Simulation summary

compound, symmetry, case, theory, remark, result
"SiCl4 + GeH3 → SiCl3 + GeH3Cl (abstraction, gas phase)", -, -, ωB97M-V//ωB97X-D3(BJ), -, Eckart tunneling factor at the highest transition state (100 °C) 1.1; Eckart tunneling factor at the highest transition state (200 °C) 1.1; Eckart tunneling factor at the highest transition state (300 °C) 1; Eckart tunneling factor at the highest transition state (400 °C) 1
(101) surface of α-cristobalite SiO2 with 4.9 Q³ silanols/nm², -, "band of the torsion of OH bonded to Si (mixed with the bend of OH bonded to Hf; the lower in wavenumber of 2 such; one mode per cell) at the reacting site before the step O-Hf(C5H5)(OH)2* + H2O → O-Hf(OH)3* + CpH (earlier: HfCp(NMe2)3 binds at O-H and loses NMe2 as HNMe2, then H2O replaces the grafted group's NMe2 with OH, releasing HNMe2 (twice)), simulation cell of 1.6 nm²", r2SCAN+rVV10, "not checked against measurements; less sure, as it couples to atoms that were held", "infrared intensity (per cell, field normal to the surface) 15 km/mol"
Al2 Pt1, Fm-3m, "CaF2-type, tensile loading along [111] at a fixed hydrostatic tensile stress of 2 GPa, remaining stresses relaxed, σ and ε referenced to the hydrostatic state", r2SCAN, past the first instability in r2SCAN, strain enthalpy (at 32.5% tensile strain) 380.3 meV/atom; strain enthalpy (at 35% tensile strain) 417.4 meV/atom
amorphous oxide of Ga and Zn in the atomic ratio 5:1, -, "Ga atom (bonded to 4 O at 1.81 to 1.85 Å) (the 2nd highest in coupling of 3 such), defect-free quenched configuration #6", r2SCAN with semicore states, such values missed their lab check; a learned potential made the glass, quadrupole coupling C_Q of ⁷¹Ga -8.3 MHz
alpha-Al2O3, R-3c, "Y on Al's site next to Y on Al's site, charge +1, spin 1/2, about C1 symmetry, nucleus: Al with 6 O at 1.82 to 2.01 Å, 2.01 Å from the atom with the most spin", HSE06, the isotropic part lacks core polarization, isotropic ²⁷Al hyperfine coupling a -12.7 MHz; axial ²⁷Al hyperfine coupling b (A∥ = a + 2b) 2.01 MHz
self-trapped holes (a peroxide at charge +2) in amorphous Ga-Zn oxide (Ga:Zn = 1:1), -, -, HSE06 (relaxed in HSE06), "a learned potential made the glass; not checked against measurements, and a related check on crystals missed", standard deviation over sites at the top of the valence band of the transition level (+2/0) 0.24 eV; standard deviation over sites at the top of the valence band of the transition level (+2/+1) 0.36 eV; standard deviation over sites at the top of the valence band of the transition level (+1/0) 0.27 eV; standard deviation over sites at the top of the valence band of the transition level above valence band (+2/0) 0.21 eV; standard deviation over sites at the top of the valence band of the transition level above valence band (+2/+1) 0.40 eV; standard deviation over sites at the top of the valence band of the transition level above valence band (+1/0) 0.13 eV
the transition state in the aqueous cleavage of the W-N bond of WO2(OH)-NHWO2OH (a cluster model of the oxidised surface of a nitride of W) by OH⁻, -, "3 further explicit waters, etchant at 1 mol/L, hydrolysis; at this point: W-N breaks", ωB97M-V/SMD//B3LYP-D4, -, intrinsic atomic orbital charge on the central W 2.07 e; intrinsic atomic orbital charge on the leaving N -0.95 e
w-AlN, -, "Be-Ti pair (Be_Al–Ti_Al), spin-1/2 center with charge +1, near-Cs symmetry", DD-PBE0 on HSE06 geometries, -, net spin on all the Al atoms 0.01 electrons; net spin on all the Be atoms 0.01 electrons; net spin on all the N atoms 0.98 electrons; net spin on all the Ti atoms 0.00 electrons
"hydroxylated monoclinic HfO2(001), with 7.6 bridging OH per nm², then modified (added HF: 5.7 per nm²)", -, "recoil ejection of HfF from the surface, kick away from the surface along its normal, on HfF as a whole, 5 Hf-O and 1 Hf-F anchoring bonds, Hf 1.93 Å below the topmost atom, 1.06 nm² cell, 0 K", r2SCAN molecular dynamics, not checked against measurements, outward kinetic energy left to the HfF2(OH)2(OH2) once it has escaped (estimated after a recoil of 18.64 eV) 6.36 eV; outward kinetic energy left to the HfF(OH)2(OH2) once it has escaped (estimated after a recoil of 29.54 eV) 11.69 eV
the gas-phase protolysis RuOF4 + HCOOH → RuO(HCOO)F3 + HF, -, -, PBE0-D3(BJ)//ωB97X-D3(BJ) (ωB97X-V for some structures), the same calculation in ωB97M-V missed its lab check on activation energies; the saddle lies below the separated products, "activation enthalpy at 298 K (from separated reactants, singlet path) -22.9 kJ/mol"
Hf1 O4 Si1, I4_1/amd, "La-P pair (La_Hf–P_Si), charge state -1, total spin 1/2, approximate point group C1", HSE06, this charge is never the stable one, net spin on all the Hf atoms 0.04 electrons; net spin on all the La atoms 0.00 electrons; net spin on all the O atoms 0.47 electrons; net spin on all the P atoms 0.49 electrons; net spin on all the Si atoms 0.01 electrons
alpha-CaF2, -, "Cl interstitial (Cl_i), growth conditions chosen to minimise the dopant's formation energy, Cl chemical potential -1.2 eV referenced to the element", r2SCAN with HSE06 band edges, a lower state may be missing; not checked against measurements, formation energy with Fermi level at valence band top (charge +2) 1.42 eV
amorphous oxide of Ga and Zn in the atomic ratio 1:2, -, "Zn atom (with a share of the trapped electrons; neighbours O at 2.00, 2.01 and 2.03 Å; nearest metal Zn at 2.53 Å; 4.54 Å from the defect) at interstitial H (charge -1; as a hydroxyl; nearest metals Zn at 2.4 Å, Ga at 2.6 Å, Zn at 2.6 Å, Ga at 2.6 Å and Zn at 3.0 Å)", r2SCAN, "such values missed their lab check; a learned potential made the glass; metals trap two of the electrons, and in HSE06 such forms are almost never as stable as charge +1", quadrupole coupling C_Q of ⁶⁷Zn 13.3 MHz; field-gradient asymmetry η 0.76
surface reaction CHCN* → CHC* + N* over θ-CuAl2(101) (Al/Cu termination), -, -, harmonic transition-state theory on RPBE//rev-vdW-DF2, the surface itself rearranges, "log10 of the forward rate constant in s⁻¹ (200 °C) -3.7; log10 of the forward rate constant in s⁻¹ (300 °C) -0.9; log10 of the forward rate constant in s⁻¹ (400 °C) 1.2; log10 of the backward rate constant in s⁻¹ (300 °C, per site at unit coverages) 3.7"
gas-phase conversion of SiH2I2 to PH2SiHI2 via protonolysis by PH3 with release of H2, -, -, ωB97X-D3(BJ), -, Si-P distance (new bond in the first product) 2.22 Å; Si-P Mayer bond order (new bond in the first product) 1.09; Hirshfeld charge on the Si in the first product 0.19 e; H-H distance (new bond in the second product) 0.76 Å; H-H Mayer bond order (new bond in the second product) 1.00
amorphous oxide of In and Zn in the atomic ratio 1:2, -, "O atom (bonded to 1 In and 3 Zn at 1.99 to 2.19 Å), defect-free quenched configuration #7", r2SCAN with semicore states, such values missed their lab check; a learned potential made the glass, quadrupole coupling C_Q of ¹⁷O 1.51 MHz
gaseous HfCp2Br, -, name: bromobis(cyclopentadienyl)hafnium, binary-encounter-Bethe (BEB) theory on G0W0 levels//ωB97X-D3(BJ), not checked against measurements, "electron-impact ionization rate coefficient (Maxwellian electrons, kT = 2 eV) 2.5e-15 m³/s; electron-impact ionization rate coefficient (Maxwellian electrons, kT = 3 eV) 1.3e-14 m³/s; electron-impact ionization rate coefficient (Maxwellian electrons, kT = 5 eV) 6.5e-14 m³/s; electron-impact ionization rate coefficient (Maxwellian electrons, kT = 10 eV) 2.8e-13 m³/s"
amorphous oxide of Ga and Zn in the atomic ratio 2:1, -, "Ga atom (bonded to 4 O at 1.82 to 1.86 Å) (the 4th highest in coupling of 4 such), defect-free quenched configuration #8", r2SCAN with semicore states, such values missed their lab check; a learned potential made the glass, quadrupole coupling C_Q of ⁷¹Ga -15.6 MHz
reaction Ir(CH2CHCHCH2)Cp(g) + 1/2 CH3CH(CH3)OH(g) → Ir(s) + CpH(g) + CH2CHCHCH2(g) + 1/2 CH3C(CH3)O(g), -, -, r2SCAN+rVV10//rev-vdW-DF2, "this method missed its lab check, putting depositions too far uphill", electronic reaction energy -0.11 eV; reaction free energy with each gas at 1 bar (200 °C) -1.14 eV; reaction free energy with each gas at 1 bar (300 °C) -1.33 eV; reaction free energy with each gas at 1 bar (400 °C) -1.52 eV
polar orthorhombic (Pca21) ZrO2 with S on 1.56% of the anion sites, -, "stress-free, Zr32O63S cell, lowest unconstrained path found for polarization reversal in 32 formula units", HSE06 on r2SCAN+rVV10 geometries, -, theoretical band gap (at the transition state) 4.66 eV
reaction Al(N(CH3)2)2(MeCp)* → Al(N(CH3)2)(MeCp)* + N(CH3)2* on Al-terminated D023-ZrAl3(110), -, -, harmonic transition-state theory on optB88-vdW//rev-vdW-DF2, the same calculation in rev-vdW-DF2 missed its lab check on barriers, "log10 of the forward rate constant in s⁻¹ (200 °C) 7.9; log10 of the forward rate constant in s⁻¹ (300 °C) 8.9; log10 of the forward rate constant in s⁻¹ (400 °C) 9.5; log10 of the backward rate constant in s⁻¹ (300 °C, per site at unit coverages) 2.7; log10 of the reaction probability per collision from the gas (300 °C) 0.0"
a regular Si-O bond near the interface of amorphous SiO2 on β-Ga2O3(-201), -, "1.7 Å into the amorphous SiO2 from interface 1, total charge 0, reaction: Si-O + H2 → Si-H + H-O", HISS, "one path at one site in one model; the bonds that change differ from those named; an end point may not be fully relaxed; more than one step, with one saddle converged; the reactants have a lower arrangement; not checked against measurements", forward barrier 1.20 eV
non-crystalline Ta2O5 with 4.7 surface OH per nm², -, "reaction O-H* + O-Zr(C5H5)(NMe2)2* → (O)2Zr(C5H5)(NMe2)* + HNMe2 (later ligand exchange; following O-H* + ZrCp(NMe2)3 → O-Zr(C5H5)(NMe2)2* + HNMe2; the grafted Zr is bonded to one O of the surface; one surface proton has also moved), surface supercell of 1.27 nm²", HSE06-D3(BJ)//r2SCAN+rVV10, r2SCAN+rVV10 missed its lab check on barriers; a higher saddle may lie on the way; one patch of a glass that a learned potential made; the forward barrier counts from a state in which a bond has already changed; the saddle covers only a later part of the step; the saddle covers only part of the step; the saddle may be that of another motion; the starting surface has a lower form, reverse barrier (from the adsorbed products) 0.71 eV
"In-Ga-Zn oxide (amorphous, 1:4:1 metal atomic ratio)", -, "Zn atom (with a share of the trapped electrons; neighbours O at 2.02, 2.04 and 2.04 Å; nearest metal In at 2.57 Å; 2.3 Å from the defect) at interstitial H (charge -1; as a hydroxyl; nearest metals Zn at 2.3 Å, Ga at 2.3 Å, In at 2.5 Å, Ga at 2.8 Å and Ga at 3.0 Å)", r2SCAN, "such values missed their lab check; a learned potential made the glass; metals trap two of the electrons, and in HSE06 such forms are almost never as stable as charge +1", quadrupole coupling C_Q of ⁶⁷Zn -10.1 MHz; field-gradient asymmetry η 0.43
"Si dangling bond with N_3 back-bonding and an added H, near the Si3N4/Al0.25Ga0.75N interface on the polar faces", -, "5.1 Å deep in a-Si3N4 on N-face Al0.25Ga0.75N (000-1), interface 2", r2SCAN, one site in one model; a lower structure may be missing; not checked against measurements, binding energy (positive if bound) relative to interstitial H 5.7 Å into the amorphous Si3N4 (Fermi level at mid-gap of Al0.25Ga0.75N) 1.45 eV
c-Si, -, "Ga-Mn pair (Ga_Si–Mn_i), charge 0, spin 2, about Cs symmetry, nucleus: Ga with 4 Si at 2.34 to 2.47 Å and 1 Mn at 2.49 Å, part of the defect, 2.49 Å from the atom with the most spin", HSE06, the isotropic part lacks core polarization, principal ⁶⁹Ga hyperfine value (smallest in size) -17.3 MHz; principal ⁶⁹Ga hyperfine value (middle in size) -17.6 MHz; principal ⁶⁹Ga hyperfine value (largest in size) -26.4 MHz
"In-Ga-Zn oxide (amorphous, 2:3:1 metal atomic ratio)", -, "O atom (bonded to 2 In and 2 Zn; 3.87 Å from the defect) at interstitial H (charge -1; as H on metal; nearest metals Ga at 1.7 Å, In at 1.9 Å, Ga at 2.8 Å, Ga at 3.0 Å and Ga at 3.0 Å)", r2SCAN, such values missed their lab check; a learned potential made the glass; usually not the lowest form at this charge, quadrupole coupling C_Q of ¹⁷O -2.87 MHz; field-gradient asymmetry η 0.21
zinc-blende InP, -, "migration of the Zr interstitial, path: the lowest for long-range travel, charge +4", PBEsol, the same calculation in r2SCAN missed its lab check, lowest principal value of the saddle's elastic dipole less the ground state's orientation average (positive if it expands the crystal) -5.0 eV; middle principal value of the saddle's elastic dipole less the ground state's orientation average (positive if it expands the crystal) 3.7 eV; highest principal value of the saddle's elastic dipole less the ground state's orientation average (positive if it expands the crystal) 3.7 eV
"Ce-doped MgZnO2 (Pmc2₁), 12.5% Ce_Mg, 2.6×10²¹ cm⁻³", -, "atomically ordered alloy, neutral dopants on a regular lattice, r2SCAN cell of the dopant-free crystal, SOC off", TASK on r2SCAN geometries, not checked against measurements, magnetic moment per dopant 1.23 μB; magnetic moment on Ce 1.02 μB; magnetic moment on Ce's neighbors -0.06 μB
"HCOOH adsorbed on fluorinated rutile TiO2(110), with 5.2 terminal F and 5.2 bridging F per nm²", -, "coverage 0.87 per nm², intact", r2SCAN+rVV10, "the surface is metastable, as it has a lower form", deformation energy of the surface 1.18 eV; deformation energy of the adsorbate 0.15 eV; interaction energy of the deformed adsorbate and surface -1.75 eV; nonlocal dispersion term of the adsorption energy -0.21 eV; zero-point energy change on adsorption 0.06 eV; highest harmonic wavenumber of the adsorbate 3150 cm-1
diffusion of the interstitial N along the coincidence interface of Si-terminated NiSi2(111) with Ta-terminated WC-type TaN(0001), -, "domain-matched at 7:12 surface unit cells, 10.9° twist, TaN carrying strains of -1% and -1%", RPBE, the same calculation in r2SCAN missed its lab check; an idealized interface, "migration barrier (along [-101]) 1.71 eV; migration barrier (along [1-21]) 1.71 eV; migration barrier in the easiest direction minus the bulk's 1.39 eV; migration barrier in the easiest direction minus the bulk's, plus the segregation energy -0.76 eV"
bare Pt(111) slab, -, "surface Pt atom (bonded to 9 Pt, and to Zn of the adsorbate; level with the adsorbate-free surface's top heavy atom; one of 3 alike) beside the adsorbed product of the step ZnEt2 → ZnEt* + Et*, adsorbed at a surface density of 0.94 × 10¹⁴ per cm²", r2SCAN+rVV10, the program warned about the relaxation's electronic state; the product may have lower forms, shortest bond length Pt-Pt 2.75 Å; longest bond length Pt-Pt 2.83 Å; bond length Pt-Zn (to the adsorbate) 2.58 Å